[r2SCAN] wurtzite GaN (space group P63mc, No. 186): √⟨u²⟩ per Cartesian component for Ga at 298 K = 0.058 Å, √⟨u²⟩ per Cartesian component for N at 298 K = 0.061 Å
[r2SCAN+rVV10] Ni2PtS6 (nickel platinum sulfide) (space group C2/m, No. 12): √⟨u²⟩ per Cartesian component for Ni at 0 K = 0.039 Å, √⟨u²⟩ per Cartesian component for Pt at 0 K = 0.029 Å, √⟨u²⟩ per Cartesian component for S at 0 K = 0.048 Å